DFT results

1. Mg2InSi (P21/m): r²SCAN Im ε_inter at ħω = 3 eV 19, Im ε_inter at ħω = 5 eV 3.7
2. Nb4NiC2 (Cmcm): r²SCAN Im ε_inter at ħω = 3 eV 18, Im ε_inter at ħω = 5 eV 11
3. TaCu2Zn3 (P4/mmm): r²SCAN Im ε_inter at ħω = 3 eV 13, Im ε_inter at ħω = 5 eV 8.2
4. La2Ag6Al9 (P6/mmm): r²SCAN Im ε_inter at ħω = 3 eV 12, Im ε_inter at ħω = 5 eV 5.7
5. Mo2N (dimolybdenum nitride) (I41/amd): r²SCAN Im ε_inter at ħω = 0.5 eV 116, Im ε_inter at ħω = 0.75 eV 52, Im ε_inter at ħω = 1 eV 28, Im ε_inter at ħω = 1.25 eV 26, Im ε_inter at ħω = 1.5 eV 25, Im ε_inter at ħω = 2 eV 25
6. Y5Sb4Te (Immm): r2SCAN+rVV10 Im ε_inter at ħω = 3 eV 10, Im ε_inter at ħω = 5 eV 10
7. Y6In2O (Fm-3m): r²SCAN Im ε_inter at ħω = 0.5 eV 26, Im ε_inter at ħω = 0.75 eV 30, Im ε_inter at ħω = 1 eV 26, Im ε_inter at ħω = 1.25 eV 24, Im ε_inter at ħω = 1.5 eV 28, Im ε_inter at ħω = 2 eV 17
8. ScRuIrSi (F-43m): r²SCAN Im ε_inter at ħω = 0.5 eV 11, Im ε_inter at ħω = 0.75 eV 11, Im ε_inter at ħω = 1 eV 11, Im ε_inter at ħω = 1.25 eV 15, Im ε_inter at ħω = 1.5 eV 26, Im ε_inter at ħω = 2 eV 23
9. BaPd2In3 (Cmcm): r²SCAN Im ε_inter at ħω = 3 eV 10, Im ε_inter at ħω = 5 eV 5.2
10. CaNi2GeP (I4mm): r²SCAN Im ε_inter at ħω = 0.5 eV 53, Im ε_inter at ħω = 0.75 eV 28, Im ε_inter at ħω = 1 eV 16, Im ε_inter at ħω = 1.25 eV 14, Im ε_inter at ħω = 1.5 eV 11, Im ε_inter at ħω = 2 eV 8.7
11. HfTi3C2S2 (P3m1): r²SCAN Im ε_inter at ħω = 0.5 eV 57, Im ε_inter at ħω = 0.75 eV 48, Im ε_inter at ħω = 1 eV 35, Im ε_inter at ħω = 1.25 eV 28, Im ε_inter at ħω = 1.5 eV 17, Im ε_inter at ħω = 2 eV 12
12. NbAuIn2 (P4/mmm): r²SCAN Im ε_inter at ħω = 3 eV 15, Im ε_inter at ħω = 5 eV 12
13. La3PdGa10 (Pmmm): r²SCAN Im ε_inter at ħω = 0.5 eV 39, Im ε_inter at ħω = 0.75 eV 37, Im ε_inter at ħω = 1 eV 37, Im ε_inter at ħω = 1.25 eV 33, Im ε_inter at ħω = 1.5 eV 27, Im ε_inter at ħω = 2 eV 22
14. SrPd2Sb2 (P21/m): r²SCAN Im ε_inter at ħω = 0.5 eV 87, Im ε_inter at ħω = 0.75 eV 44, Im ε_inter at ħω = 1 eV 31, Im ε_inter at ħω = 1.25 eV 21, Im ε_inter at ħω = 1.5 eV 13, Im ε_inter at ħω = 2 eV 7.4
15. Sr2NiAgN (P4/mmm): r²SCAN Im ε_inter at ħω = 3 eV 7.0, Im ε_inter at ħω = 5 eV 2.7
16. PdAuSn4 (P21/c): r²SCAN Im ε_inter at ħω = 3 eV 13, Im ε_inter at ħω = 5 eV 5.1
17. Ba2Pd3SnSb4 (P-4m2): r2SCAN+rVV10 Im ε_inter at ħω = 0.5 eV 91, Im ε_inter at ħω = 0.75 eV 55, Im ε_inter at ħω = 1 eV 20, Im ε_inter at ħω = 1.25 eV 14, Im ε_inter at ħω = 1.5 eV 13, Im ε_inter at ħω = 2 eV 14
18. ScTiTa2C4 (P2/m): r²SCAN Im ε_inter at ħω = 0.5 eV 11, Im ε_inter at ħω = 0.75 eV 8.8, Im ε_inter at ħω = 1 eV 7.6, Im ε_inter at ħω = 1.25 eV 7.4, Im ε_inter at ħω = 1.5 eV 7.8, Im ε_inter at ħω = 2 eV 12
19. BaPdCuSn2 (I-4m2): r²SCAN Im ε_inter at ħω = 3 eV 8.5, Im ε_inter at ħω = 5 eV 6.7
20. Mg2Ag4Sn (Immm): r²SCAN Im ε_inter at ħω = 3 eV 7.7, Im ε_inter at ħω = 5 eV 3.1
21. BaCuSn2 (Cmcm): r²SCAN Im ε_inter at ħω = 0.5 eV 38, Im ε_inter at ħω = 0.75 eV 19, Im ε_inter at ħω = 1 eV 16, Im ε_inter at ħω = 1.25 eV 15, Im ε_inter at ħω = 1.5 eV 15, Im ε_inter at ħω = 2 eV 15
22. NbSeS (P-6m2): r2SCAN+rVV10 Im ε_inter at ħω = 0.5 eV 0.58, Im ε_inter at ħω = 0.75 eV 1.6, Im ε_inter at ħω = 1 eV 6.3, Im ε_inter at ħω = 1.25 eV 6.0, Im ε_inter at ħω = 1.5 eV 4.7, Im ε_inter at ħω = 2 eV 5.1
23. Gd3Sn7 (Cmmm): r²SCAN Im ε_inter at ħω = 3 eV 15, Im ε_inter at ħω = 5 eV 6.9
24. HfTa5C6 (C2/m): r²SCAN Im ε_inter at ħω = 3 eV 5.4, Im ε_inter at ħω = 5 eV 17